* VCo<sub>3</sub>Al<sub>2</sub> (P4/mmm): r2SCAN mass density 6.709 g/cc, mean distance to the closest neighbouring atom 2.454 Å, a 2.841 Å, cell parameter along the c axis 8.637 Å, average nearest-neighbor distance at the 12-coordinate Al site 2.603 Å
* Sr<sub>2</sub>CuO<sub>3</sub> (Immm), -2% [001] uniaxial strain: r2SCAN distance from copper to the furthest atom in its first coordination sphere 1.979 Å, mean transverse normal strain 0.624 %
* Pt<sub>3</sub>CuAl<sub>2</sub> (P3m1), (0001) biaxial strain, ε = +2.4%: EAM (force field) (remark: doubtful: it relaxed to a cell whose proportions differ from the given one's by over 8%) minimum optical phonon frequency ω<sub>min</sub> at the Γ point (imaginary modes negative) 36.89 cm^-1
* LaPt<sub>2</sub>Sn (R-3m): r2SCAN electronic density of states near the Fermi level (within about 0.2 eV) 0.476 states/eV per atom, intraband plasma frequency ω<sub>p</sub> (isotropic average) 5.462 eV, ħω_p,ab 6.194 eV, intraband plasma frequency ω<sub>p</sub> (E ∥ c) 3.571 eV, directionally averaged resistivity–mean free path product 13.36 10⁻¹⁶ Ω m², product of resistivity and electron mean free path in the ab plane 10.60 10⁻¹⁶ Ω m²
* MgLuNS (P4/mmm): HSE06 calculated electronic band gap 1.7 eV
* Sr<sub>4</sub>Sb<sub>2</sub>O (I4mm): PBEsol a 4.919 Å, cell parameter along the c axis 17.20 Å, mass density 4.869 g/cc, mean distance to the closest neighbouring atom 2.837 Å, shortest O–X distance (X in the first shell) 2.465 Å, distance from oxygen to the furthest atom in its first coordination sphere 2.656 Å
* Sc<sub>6</sub>Lu<sub>2</sub>InS<sub>3</sub> (C2/m): LDA electronic density of states near the Fermi level (within about 0.4 eV) 1.031 states/eV per atom
* SrCd<sub>2</sub>Ge<sub>2</sub> (I4/mmm): PBEsol (remark: doubtful) phonon-limited basal-plane resistivity at 300 K 55.51 micro-ohm cm, ρ<sub>ph</sub>(300 K) along c 35.24 micro-ohm cm, electron-phonon coupling strength λ 0.974, electronic mean free path at T = 300 K 4.625 nm
* Ga<sub>2</sub>S<sub>2</sub>Te (I4<sub>1</sub>md), -3% [100] uniaxial strain: PBEsol atomic volume 25 Å³/atom
* BaYB<sub>2</sub>O<sub>6</sub> (R-3): PBEsol mass density 4.047 g/cc, mean distance to the closest neighbouring atom 1.592 Å, a 5.238 Å, cell parameter along the c axis 17.82 Å, average nearest-neighbor distance at the 6-coordinate Y site 2.240 Å
* BaCa<sub>4</sub>Te<sub>5</sub> (C2/m), under biaxial strain of -4.5% in the (001) plane, other dimensions fixed: HSE06 calculated direct gap E<sub>g</sub>,dir 2.540 eV
* SnGe (C2/m), under an applied pressure of 8 GPa: HSEsol calculated electronic band gap 0.6 eV
* Ca<sub>3</sub>AsBrCl<sub>2</sub> (P4/mmm): PBEsol (remark: without LO-TO splitting) highest phonon wavenumber at q = 0 (without LO–TO splitting) 248 cm^-1
* Rh2GaGe (Fm-3m), on the lattice of Co2GaGe: PBEsol (remark: without LO-TO splitting) highest phonon wavenumber at q = 0 (without LO–TO splitting) 265 cm^-1
* NiAu<sub>2</sub>Zn<sub>3</sub> (P4/mmm): SevenNet-0 (machine-learned potential) minimum optical phonon frequency ω<sub>min</sub> at the Γ point (imaginary modes negative) 27.10 cm^-1
* MgAl<sub>2</sub>TiO<sub>6</sub> (R3), -2.4% [0001] uniaxial strain: mBJ calculated electronic band gap 4.6 eV